DFT results

atomic Ag on a single ZrS2 sheet (1T polytype, isolated adatom); r2SCAN+rVV10 (remark: may depend on the cell and k-mesh); distance to the nearest S atom (at its lowest site) 2.48 Å; height above the clean surface's outermost atom (at its lowest site) 1.15 Å; Bader charge (at its lowest site) 0.50 e; magnitude of its Hirshfeld spin moment (at its lowest site) 0.00 μB
atomic Ru on a single PtS2 sheet (1T polytype, isolated adatom); r2SCAN+rVV10 (remark: a lower site may have been missed; the adatom is metastable, as it's lower once it enters or rearranges the surface; functionals disagree on its spin); distance to the nearest S atom (at its lowest site) 2.11 Å; height above the clean surface's outermost atom (at its lowest site) 0.53 Å; Bader charge (at its lowest site) 0.62 e; magnitude of its Hirshfeld spin moment (at its lowest site) 1.53 μB